r2SCAN+rVV10 gives Zn substituting for B in free-standing single-layer h-BN a most stable charge state for E$_F$ at midgap of -1 e. PBEsol at r2SCAN's lattice predicts that the Si$_\text{In}$-P$_\text{In}$ associate in zinc-blende indium phosphide (F$\bar{4}$3m) (charge +1, Cs symmetry, local vibrational mode: the 2nd highest of 10 found about its light atoms) (remark: the defect has a further local mode, which wasn't calculated; further local modes may be missing) has a harmonic frequency calculated in the 64-atom host supercell with one k-point of 409 cm-1. RPBE gives a Cu_Si substitutional defect at the Σ5 (310)[001] symmetric tilt GB in NiSi$_2$ (fluorite) (Γ = 1/0.92 atoms/nm²) (remark: not checked against measurements) a solute binding energy at the most stable site relative to a substitutional site in bulk NiSi$_2$, negative if bound of 0.25 eV. ωB97M-V//ωB97X-D3(BJ) gives the gas-phase dissociation NEt3 → CH3CHN(CH2CH3)2 + H (parent molecule: triethylamine) (remark: not checked against measurements) a BDE(0 K) of 3.78 eV. rev-vdW-DF2 + harmonic transition-state theory gives boron outdiffusion at silicon-terminated tetragonal MoSi$_2$(112) (from the preferred subsurface site in the top 2.15 Å to the preferred adsorption site, at 1.2 B atoms per nm²) (remark: not checked against measurements) a log₁₀ k (T = 200 °C, k in s⁻¹) of 3.6, a log₁₀ k (T = 300 °C, k in s⁻¹) of 5.3 and a log₁₀ k (T = 400 °C, k in s⁻¹) of 6.4. r2SCAN on r2SCAN+rVV10 geometries predicts that a surface Ru atom (bonded to H, O and 9 Ru; 1.1 Å below the adsorbate-free surface's top heavy atom; one of 2 alike) beside reacted SiH2Cl2 (split into ClHSi (on O and Ru), H (on Ru) and Cl (on Ru)) on Ru(0001), with a quarter layer of O in hcp hollows (2×2) (coverage 0.99 per nm²) (remark: other products may be lower) has a Bader charge on Ru in the ground state of 0.29 e and a net Bader charge of the core-ionized ruthenium atom, core-hole charge included of -0.03 e. r2SCAN+rVV10 gives w-BeO with a 180° domain wall on (11$\bar{2}$0) (armchair IDB, -2% biaxial strain in the c-plane) a mean bond distance around Be atoms in the domain interior of 1.624 angstrom, a l$_{av}$(Be), domain wall of 1.616 angstrom and a mean Be bond length at the transition state for domain-wall motion of 1.613 angstrom. LAK on r2SCAN geometries predicts that SnO$_2$ (P42/mnm) doped on the Sn site at an atomic ratio P/(P+Sn) of 4.17% (1.1×10²¹ cm⁻³) (neutral dopants arranged periodically, fixed undoped r2SCAN cell, without spin-orbit interaction) (remark: not checked against measurements) has an ε$_F$ − ε$_c$ of 1.272 eV. B3LYP-D4/C-PCM predicts that the first transition state in the aqueous cleavage of the Si-O bond of Si(OSiH3)2(OH)-OH (a cluster model of SiO2) by F⁻ (3 further explicit waters, etchant at 1 mol/L, associative path; at this point: Si-F forms) has a distance between the central Si and the leaving O of 1.653 angstrom, an absolute value of the imaginary frequency of 124 cm-1, a silicon–fluorine separation along the forming bond of 2.132 angstrom and a ∠(incoming group···central atom–leaving group) of 84 °. RPBE//rev-vdW-DF2 predicts that SiCl$_2$F* → SiClF* + Cl* on the Si-terminated C54-TiSi$_2$(111) surface (remark: not checked against measurements) has a reaction energy at infinite separation of the adsorbed species of 0.16 eV. DD-RSH-CAM gives Ag$_\text{i}$ in MgO (magnesium oxide) (Fm$\bar{3}$m) a d$_{min}$(Ag–O), q = +3 of 1.86 angstrom, a d$_{min}$(Ag–O), q = +2 of 1.91 angstrom, a d$_{min}$(Ag–O), q = +1 of 2.01 angstrom, a d$_{min}$(Ag–O), q = 0 of 2.18 angstrom and a d$_{min}$(Ag–O), q = -1 of 2.27 angstrom. r2SCAN+rVV10 gives ZrO$_2$ (polar orthorhombic Pca2₁) doped with Al on 6.25% of the cation sublattice and charge-balanced by vacancies on 1.56% of O sites ((111) layer strained biaxially by +2%, random alloy modelled by a single Zr$_{30}$Al$_2$O$_{63}$ SQS, no domain walls, long axis as 1 and polarization direction as 3, fluorite taken as the nonpolar reference) (remark: the polar phase is strongly distorted) a clamped-ion component C33 of the elastic tensor of 423 GPa.